Relaxed structures from a DFT study of Mg on Hf's site next to W on Hf's site in HfZrO4 (Pc)

They can include metastable forms and reference structures, such as a clean host or a free molecule. Learned potentials proposed many of the starting structures, and made any amorphous part.

A periodic cell (Hf22MgO96WZr24, charge -2, net moment 2 μB), relaxed in DD-r2SCAN (20.5% exact exchange):
144
Lattice="-5.2573 -10.0683 5.0593 -5.2122 5.0342 -10.1186 5.2723 -5.0342 -10.1186" pbc="T T T"
Zr -0.12 -1.232 -17.637
O -1.443 -4.968 -16.477
O -1.359 0.219 -16.421
O -0.708 -2.175 -15.909
Hf -2.369 -1.199 -15.179
W -2.374 -6.174 -15.144
Mg 0.243 -3.792 -15.081
O -3.811 -5.264 -13.933
O -1.228 -4.832 -13.949
O -3.796 -0.187 -13.923
O -1.164 0.19 -13.915
O -1.891 -7.196 -13.448
O -4.516 -2.891 -13.37
O -4.528 -7.917 -13.331
O -1.914 -2.137 -13.334
O 0.737 -2.867 -13.238
Zr -0.117 -6.15 -12.711
Zr -2.728 -3.876 -12.686
Zr 2.469 -3.86 -12.653
Zr -2.742 1.166 -12.656
Zr -2.739 -8.886 -12.643
Zr -5.361 -6.211 -12.637
Zr -0.117 -1.199 -12.636
O -3.995 -10.228 -11.371
O -1.381 -9.89 -11.373
O -3.979 -5.211 -11.382
O 1.247 -5.231 -11.365
O -1.355 -4.834 -11.39
O 3.874 -4.844 -11.369
O -3.988 -0.191 -11.389
O -1.374 0.197 -11.365
O -0.7 -7.22 -10.867
O -3.309 2.186 -10.852
O -3.308 -7.87 -10.83
O -5.921 -7.198 -10.807
O -3.295 -2.856 -10.816
O 1.958 -2.877 -10.766
O -5.92 -2.18 -10.848
O -0.674 -2.162 -10.784
Hf -2.437 -11.265 -10.119
Hf -5.044 -8.895 -10.115
Hf 0.193 -8.886 -10.119
Hf -2.406 -6.195 -10.126
Hf 2.83 -6.203 -10.111
Hf 0.208 -3.86 -10.116
Hf -5.03 -3.848 -10.105
Hf -2.423 -1.166 -10.107
Hf -5.037 1.166 -10.128
O -3.801 -10.253 -8.856
O -3.794 -5.221 -8.857
O 1.439 -5.224 -8.854
O -1.176 -4.85 -8.863
O -3.812 -0.175 -8.876
O -6.417 0.196 -8.866
O -1.175 -9.874 -8.849
O -6.409 -4.855 -8.849
O 4.064 -4.862 -8.84
O -1.177 0.177 -8.849
O -7.14 -2.186 -8.358
O -4.523 2.18 -8.355
O -1.905 -12.23 -8.301
O -4.528 -7.908 -8.299
O 0.7 -7.908 -8.307
O -7.149 -7.201 -8.303
O -1.91 -7.197 -8.316
O 3.32 -7.209 -8.313
O -4.532 -2.871 -8.29
O 0.704 -2.88 -8.284
O -1.917 -2.158 -8.291
Zr -0.133 -11.248 -7.58
Zr -2.754 -8.895 -7.587
Zr 2.499 -8.914 -7.559
Zr -5.381 -6.216 -7.579
Zr -0.13 -6.217 -7.583
Zr 2.487 -3.862 -7.583
Zr -2.767 -3.847 -7.575
Zr -0.143 -1.177 -7.573
Zr -7.989 -3.817 -7.545
Zr -5.379 -1.143 -7.536
Zr -2.805 1.177 -7.532
O -3.998 -10.261 -6.307
O 1.225 -10.268 -6.305
O -1.386 -9.881 -6.311
O -9.255 -5.209 -6.299
O -4.01 -5.227 -6.312
O 1.239 -5.219 -6.319
O -6.634 -4.868 -6.305
O -1.386 -4.852 -6.321
O -3.952 -0.247 -6.339
O -1.358 0.206 -6.306
O -0.704 -12.244 -5.75
O -3.323 -7.891 -5.766
O 1.896 -7.893 -5.764
O -5.938 -7.222 -5.761
O -0.709 -7.22 -5.771
O 1.922 -2.845 -5.76
O -5.98 -2.216 -5.777
O -0.712 -2.179 -5.768
O -3.319 2.216 -5.809
O -3.321 -2.876 -5.741
O -8.575 -2.826 -5.746
Hf 0.185 -8.913 -5.063
Hf -2.439 -6.203 -5.059
Hf 0.187 -3.857 -5.061
Hf -2.472 -1.137 -5.065
Hf 0.191 -13.928 -5.035
Hf -2.433 -11.245 -5.048
Hf -5.064 -8.909 -5.05
Hf -7.684 -6.217 -5.039
Hf -5.066 -3.861 -5.046
O -3.817 -10.259 -3.788
O -1.204 -9.879 -3.791
O -9.034 -5.205 -3.788
O -3.816 -5.226 -3.792
O -6.43 -4.853 -3.787
O -1.197 -4.848 -3.807
O -3.814 -0.208 -3.771
O -1.197 0.188 -3.799
O -1.922 -7.198 -3.253
O 0.698 -2.865 -3.255
O -1.926 -12.224 -3.226
O -4.539 -7.911 -3.246
O -7.154 -7.207 -3.246
O -4.556 -2.869 -3.243
O -1.923 -2.163 -3.239
Zr -2.77 -8.89 -2.522
Zr -5.397 -6.221 -2.516
Zr -0.145 -6.216 -2.542
Zr -2.78 -3.84 -2.526
Zr -0.156 -1.169 -2.521
O -4.026 -5.213 -1.253
O -1.396 -4.85 -1.27
O -4.01 -10.256 -1.246
O -1.394 -9.873 -1.248
O -3.336 -7.879 -0.72
O -5.937 -7.206 -0.69
O -3.335 -2.856 -0.7
O -0.72 -2.185 -0.722
Hf -2.446 -11.228 0.017
Hf -5.065 -8.898 0.011
Hf -2.442 -6.2 0.002
O -3.82 -10.239 1.278
O -3.826 -5.225 1.266
O -4.559 -7.903 1.82

A periodic cell (Hf22MgO96WZr24), relaxed in r2SCAN:
144
Lattice="-5.2808 -10.1022 5.078 -5.2348 5.0511 -10.1561 5.2962 -5.0511 -10.1561" pbc="T T T"
Zr -0.124 -1.241 -17.719
O -1.436 -4.959 -16.542
O -1.344 0.216 -16.482
O -0.682 -2.205 -15.981
Hf -2.416 -6.213 -15.231
Hf -2.358 -1.208 -15.231
Mg 0.143 -3.869 -15.129
O -3.837 -5.262 -13.969
O -1.226 -4.87 -13.969
O -3.778 -0.178 -13.975
O -1.102 0.154 -13.96
O -4.55 -7.94 -13.411
O -1.904 -7.238 -13.425
O -4.539 -2.89 -13.419
O -1.92 -2.164 -13.387
O 0.747 -2.889 -13.333
Zr -2.782 -8.899 -12.701
Zr -5.39 -6.222 -12.692
Zr -0.13 -6.198 -12.744
Zr -2.746 -3.9 -12.718
Zr 2.459 -3.89 -12.713
Zr -0.121 -1.249 -12.667
Zr -2.741 1.167 -12.693
O -3.98 -10.314 -11.368
O -4.007 -5.239 -11.41
O 1.256 -5.245 -11.41
O -1.366 -4.866 -11.41
O 3.885 -4.861 -11.416
O -4.017 -0.191 -11.423
O -1.384 0.183 -11.4
O -1.505 -10.019 -11.342
O -3.335 -7.904 -10.874
O -0.713 -7.281 -10.899
O -5.952 -7.236 -10.861
O -3.318 -2.873 -10.855
O 1.946 -2.866 -10.854
O -5.963 -2.203 -10.883
O -3.309 2.183 -10.862
O -0.688 -2.19 -10.836
W -2.416 -11.27 -10.153
Hf -5.067 -8.913 -10.162
Hf -2.425 -6.219 -10.163
Hf 2.852 -6.211 -10.155
Hf 0.21 -3.887 -10.153
Hf -2.438 -1.192 -10.161
Hf -5.064 1.173 -10.167
Hf 0.241 -8.877 -10.122
Hf -5.058 -3.866 -10.138
O -3.676 -10.34 -8.964
O -1.161 -9.927 -8.911
O -3.813 -5.254 -8.879
O 1.453 -5.238 -8.889
O -6.439 -4.877 -8.871
O -1.181 -4.86 -8.889
O 4.085 -4.872 -8.88
O -3.814 -0.2 -8.912
O -6.417 0.187 -8.893
O -1.19 0.188 -8.885
O -1.963 -12.218 -8.492
O -1.91 -7.219 -8.352
O 3.352 -7.23 -8.357
O -7.177 -2.189 -8.36
O -4.515 2.17 -8.352
O -4.543 -7.98 -8.329
O 0.714 -7.925 -8.33
O -7.17 -7.237 -8.346
O -4.556 -2.875 -8.328
O 0.713 -2.883 -8.331
O -1.924 -2.154 -8.319
Zr -2.771 1.13 -7.661
Zr -0.103 -11.271 -7.616
Zr -2.738 -8.896 -7.601
Zr 2.533 -8.925 -7.584
Zr -5.396 -6.248 -7.602
Zr -0.124 -6.211 -7.605
Zr -8.02 -3.859 -7.588
Zr -2.783 -3.855 -7.607
Zr 2.508 -3.872 -7.612
Zr -0.131 -1.19 -7.604
Zr -5.379 -1.138 -7.551
O -4.021 -10.29 -6.371
O 1.202 -10.281 -6.329
O -1.398 -9.922 -6.345
O -9.296 -5.252 -6.329
O -4.024 -5.235 -6.324
O 1.253 -5.234 -6.336
O -6.661 -4.88 -6.306
O -1.387 -4.849 -6.335
O -3.975 -0.103 -6.343
O -1.372 0.27 -6.323
O -0.73 -12.315 -5.843
O -3.338 -7.91 -5.79
O 1.921 -7.918 -5.771
O -5.964 -7.249 -5.781
O -0.717 -7.242 -5.804
O -8.62 -2.861 -5.79
O -3.345 -2.841 -5.785
O 1.93 -2.845 -5.794
O -5.97 -2.211 -5.776
O -0.705 -2.157 -5.779
O -3.22 2.44 -5.76
Hf 0.177 -13.997 -5.082
Hf -2.446 -11.285 -5.082
Hf -5.083 -8.945 -5.094
Hf 0.178 -8.918 -5.074
Hf -2.441 -6.213 -5.077
Hf -5.076 -3.875 -5.056
Hf 0.198 -3.861 -5.075
Hf -2.479 -1.123 -5.086
Hf -7.715 -6.242 -5.047
O -3.838 -10.291 -3.826
O -1.212 -9.91 -3.815
O -3.823 -5.253 -3.797
O -9.086 -5.23 -3.8
O -6.446 -4.863 -3.754
O -1.188 -4.862 -3.816
O -3.83 -0.223 -3.78
O -1.215 0.215 -3.81
O -1.93 -12.268 -3.269
O -4.577 -7.941 -3.26
O -1.936 -7.224 -3.274
O -4.567 -2.886 -3.254
O 0.71 -2.873 -3.261
O -1.932 -2.165 -3.266
O -7.178 -7.233 -3.236
Zr -2.783 -8.921 -2.543
Zr -5.396 -6.253 -2.531
Zr -0.146 -6.236 -2.547
Zr -2.787 -3.85 -2.534
Zr -0.163 -1.181 -2.542
O -4.031 -10.282 -1.257
O -1.412 -9.909 -1.25
O -1.419 -4.869 -1.26
O -4.088 -5.2 -1.247
O -3.397 -7.871 -0.739
O -3.337 -2.85 -0.697
O -0.716 -2.194 -0.724
O -5.999 -7.146 -0.586
Hf -2.456 -11.272 0.009
Hf -5.079 -8.932 0.017
Hf -2.445 -6.226 0.015
O -3.848 -10.269 1.263
O -3.814 -5.234 1.285
O -4.597 -7.932 1.828

A periodic cell (Hf22MgO96WZr24, charge -1, net moment 1 μB), relaxed in r2SCAN:
144
Lattice="-5.2808 -10.1022 5.078 -5.2348 5.0511 -10.1561 5.2962 -5.0511 -10.1561" pbc="T T T"
Zr -0.118 -1.246 -17.701
O -1.548 -5.092 -16.544
O -1.367 0.206 -16.479
O -0.722 -2.223 -15.988
W -2.391 -6.221 -15.226
Hf -2.377 -1.207 -15.239
Mg 0.295 -3.785 -15.113
O -3.77 -5.317 -13.993
O -1.222 -4.85 -14.034
O -3.807 -0.199 -13.972
O -1.163 0.19 -13.97
O -1.942 -7.167 -13.538
O -4.544 -7.946 -13.397
O -4.533 -2.919 -13.418
O -1.915 -2.146 -13.393
O 0.748 -2.871 -13.28
Zr -0.101 -6.159 -12.766
Zr -2.757 -8.922 -12.688
Zr -5.382 -6.246 -12.677
Zr -2.726 -3.882 -12.737
Zr 2.494 -3.864 -12.691
Zr -0.112 -1.192 -12.68
Zr -2.754 1.17 -12.707
O -4.014 -10.256 -11.419
O -1.393 -9.921 -11.41
O -3.997 -5.226 -11.43
O 1.25 -5.248 -11.404
O -1.358 -4.851 -11.442
O 3.889 -4.862 -11.403
O -4.007 -0.186 -11.423
O -1.381 0.206 -11.403
O -3.33 -7.885 -10.885
O -0.713 -7.255 -10.933
O -3.309 -2.86 -10.857
O -5.945 -2.19 -10.88
O -3.331 2.213 -10.898
O -5.951 -7.232 -10.849
O 1.97 -2.883 -10.799
O -0.679 -2.17 -10.825
Hf -2.44 -11.296 -10.156
Hf -5.065 -8.927 -10.153
Hf 0.187 -8.915 -10.166
Hf -2.414 -6.215 -10.173
Hf 2.839 -6.223 -10.155
Hf -5.048 -3.864 -10.155
Hf 0.212 -3.867 -10.156
Hf -5.058 1.173 -10.167
Hf -2.428 -1.167 -10.148
O -3.809 -10.286 -8.891
O -1.17 -9.905 -8.879
O -3.809 -5.239 -8.895
O 1.449 -5.246 -8.886
O -6.44 -4.866 -8.884
O -1.179 -4.861 -8.902
O 4.091 -4.877 -8.876
O -3.823 -0.183 -8.901
O -6.433 0.205 -8.869
O -1.174 0.182 -8.879
O -1.916 -7.221 -8.362
O 3.331 -7.228 -8.354
O -7.166 -2.196 -8.375
O -4.541 2.189 -8.394
O -1.907 -12.269 -8.337
O -4.548 -7.934 -8.335
O 0.701 -7.936 -8.34
O -7.182 -7.221 -8.335
O -4.563 -2.887 -8.318
O 0.703 -2.891 -8.316
O -1.933 -2.164 -8.323
Zr -0.133 -11.292 -7.61
Zr -2.761 -8.922 -7.616
Zr 2.484 -8.915 -7.606
Zr -5.398 -6.239 -7.611
Zr -0.134 -6.228 -7.616
Zr -8.01 -3.861 -7.622
Zr -2.775 -3.863 -7.61
Zr 2.496 -3.878 -7.611
Zr -5.374 -1.157 -7.578
Zr -0.145 -1.184 -7.602
Zr -2.813 1.19 -7.564
O -4.017 -10.294 -6.324
O 1.219 -10.315 -6.293
O -1.394 -9.917 -6.328
O -9.294 -5.183 -6.325
O -4.025 -5.245 -6.333
O 1.239 -5.243 -6.337
O -6.66 -4.859 -6.324
O -1.397 -4.869 -6.34
O -4.013 -0.214 -6.344
O -1.382 0.202 -6.324
O -0.706 -12.301 -5.776
O -3.337 -7.911 -5.789
O 1.905 -7.926 -5.789
O -0.713 -7.251 -5.797
O -5.961 -7.237 -5.779
O -3.356 -2.864 -5.776
O 1.927 -2.858 -5.781
O -8.587 -2.747 -5.786
O -0.722 -2.193 -5.786
O -3.33 2.242 -5.835
O -6.017 -2.191 -5.728
Hf -2.44 -11.281 -5.063
Hf -5.082 -8.934 -5.068
Hf 0.178 -8.934 -5.08
Hf -7.712 -6.233 -5.063
Hf -2.447 -6.227 -5.077
Hf -5.074 -3.886 -5.061
Hf 0.186 -3.873 -5.079
Hf -2.483 -1.14 -5.083
Hf 0.17 -13.985 -5.049
O -3.82 -10.29 -3.8
O -1.181 -9.926 -3.8
O -9.066 -5.217 -3.809
O -3.83 -5.237 -3.806
O -1.197 -4.865 -3.813
O -6.459 -4.848 -3.795
O -3.816 -0.198 -3.78
O -1.192 0.189 -3.808
O -4.557 -7.933 -3.257
O -7.188 -7.223 -3.266
O -1.925 -7.228 -3.27
O -4.59 -2.874 -3.253
O 0.697 -2.878 -3.27
O -1.938 -2.167 -3.254
O -1.935 -12.271 -3.237
Zr -2.778 -8.92 -2.527
Zr -5.421 -6.242 -2.526
Zr -0.141 -6.24 -2.548
Zr -2.788 -3.853 -2.527
Zr -0.154 -1.177 -2.532
O -1.407 -4.868 -1.258
O -4.037 -10.29 -1.248
O -1.403 -9.911 -1.247
O -4.05 -5.231 -1.249
O -3.346 -7.905 -0.713
O -5.963 -7.234 -0.697
O -3.354 -2.863 -0.698
O -0.725 -2.194 -0.726
Hf -2.459 -11.277 0.007
Hf -5.092 -8.928 0.007
Hf -2.451 -6.225 0.013
O -3.834 -10.288 1.276
O -3.838 -5.243 1.282
O -4.572 -7.935 1.824

A periodic cell (Hf22MgO96WZr24, charge -2, net moment 2 μB), relaxed in r2SCAN:
144
Lattice="-5.2808 -10.1022 5.078 -5.2348 5.0511 -10.1561 5.2962 -5.0511 -10.1561" pbc="T T T"
Zr -0.119 -1.237 -17.704
O -1.45 -4.985 -16.533
O -1.368 0.221 -16.478
O -0.712 -2.187 -15.968
W -2.384 -6.196 -15.202
Hf -2.377 -1.204 -15.239
Mg 0.249 -3.809 -15.141
O -3.824 -5.288 -13.984
O -1.229 -4.845 -14.001
O -3.808 -0.191 -13.975
O -1.164 0.193 -13.966
O -1.902 -7.219 -13.503
O -4.551 -7.947 -13.38
O -4.538 -2.904 -13.421
O -1.923 -2.145 -13.387
O 0.739 -2.878 -13.288
Zr -0.116 -6.172 -12.761
Zr -2.75 -8.916 -12.692
Zr -5.385 -6.233 -12.685
Zr -2.739 -3.89 -12.736
Zr 2.483 -3.872 -12.701
Zr -0.116 -1.202 -12.685
Zr -2.753 1.169 -12.706
O -4.016 -10.263 -11.41
O -1.39 -9.923 -11.411
O -4 -5.228 -11.42
O 1.249 -5.249 -11.405
O 3.888 -4.86 -11.408
O -1.363 -4.849 -11.429
O -4.008 -0.192 -11.428
O -1.383 0.198 -11.404
O -3.323 -7.893 -10.867
O -0.704 -7.248 -10.906
O -3.309 -2.862 -10.854
O -5.945 -2.19 -10.886
O -3.324 2.197 -10.89
O -5.947 -7.225 -10.844
O 1.966 -2.883 -10.803
O -0.678 -2.172 -10.823
Hf -2.447 -11.303 -10.159
Hf -5.065 -8.925 -10.154
Hf 0.196 -8.915 -10.159
Hf -2.415 -6.216 -10.166
Hf 2.844 -6.224 -10.152
Hf 0.21 -3.873 -10.156
Hf -5.057 1.17 -10.169
Hf -5.05 -3.86 -10.145
Hf -2.432 -1.17 -10.147
O -3.813 -10.29 -8.888
O -1.175 -9.904 -8.881
O -3.806 -5.241 -8.889
O 1.45 -5.245 -8.887
O -6.432 -4.868 -8.881
O -1.177 -4.864 -8.895
O 4.087 -4.877 -8.872
O -3.823 -0.178 -8.909
O -6.44 0.2 -8.897
O -1.177 0.18 -8.881
O -7.175 -2.191 -8.39
O -4.547 2.183 -8.386
O -1.917 -12.27 -8.333
O -4.551 -7.937 -8.33
O 0.7 -7.937 -8.339
O -7.184 -7.223 -8.334
O -1.922 -7.219 -8.348
O 3.331 -7.231 -8.346
O -4.555 -2.882 -8.322
O 0.703 -2.892 -8.316
O -1.929 -2.163 -8.322
Zr -0.133 -11.285 -7.612
Zr -2.765 -8.924 -7.618
Zr 2.511 -8.943 -7.59
Zr -5.403 -6.236 -7.61
Zr -0.13 -6.237 -7.613
Zr -2.778 -3.86 -7.606
Zr 2.499 -3.876 -7.614
Zr -8.022 -3.829 -7.575
Zr -0.141 -1.182 -7.604
Zr -5.4 -1.147 -7.568
Zr -2.814 1.181 -7.564
O -3.974 -0.246 -6.357
O -4.018 -10.296 -6.327
O 1.227 -10.305 -6.324
O -1.395 -9.914 -6.331
O -9.299 -5.226 -6.318
O -4.03 -5.245 -6.333
O 1.241 -5.238 -6.339
O -6.666 -4.885 -6.325
O -1.395 -4.868 -6.341
O -1.367 0.207 -6.326
O -0.707 -12.289 -5.77
O -3.337 -7.914 -5.785
O 1.905 -7.918 -5.783
O -5.965 -7.249 -5.78
O -0.712 -7.247 -5.79
O -3.336 -2.882 -5.761
O 1.93 -2.851 -5.779
O -8.611 -2.832 -5.761
O -6.005 -2.224 -5.796
O -0.715 -2.189 -5.787
O -3.334 2.228 -5.831
Hf 0.193 -13.975 -5.054
Hf -2.442 -11.283 -5.069
Hf -5.085 -8.938 -5.071
Hf 0.187 -8.943 -5.084
Hf -7.716 -6.238 -5.06
Hf -2.448 -6.224 -5.08
Hf -5.086 -3.875 -5.067
Hf 0.19 -3.87 -5.083
Hf -2.481 -1.14 -5.087
O -3.829 -10.296 -3.801
O -1.205 -9.91 -3.804
O -9.07 -5.226 -3.8
O -3.828 -5.246 -3.805
O -6.453 -4.866 -3.8
O -1.197 -4.862 -3.821
O -3.826 -0.21 -3.786
O -1.198 0.191 -3.812
O -4.563 -7.939 -3.259
O -7.189 -7.229 -3.259
O -1.933 -7.22 -3.266
O -4.579 -2.881 -3.256
O 0.697 -2.877 -3.268
O -1.935 -2.167 -3.252
O -1.938 -12.263 -3.238
Zr -0.144 -6.236 -2.554
Zr -2.781 -8.92 -2.534
Zr -5.42 -6.242 -2.528
Zr -2.791 -3.853 -2.538
Zr -0.155 -1.172 -2.533
O -4.048 -5.23 -1.254
O -1.405 -4.865 -1.271
O -4.031 -10.291 -1.247
O -1.404 -9.905 -1.248
O -3.351 -7.902 -0.721
O -5.964 -7.233 -0.691
O -3.35 -2.863 -0.701
O -0.723 -2.195 -0.722
Hf -2.456 -11.266 0.015
Hf -5.086 -8.928 0.009
Hf -2.451 -6.221 0
O -3.832 -10.275 1.285
O -3.838 -5.245 1.271
O -4.583 -7.931 1.826
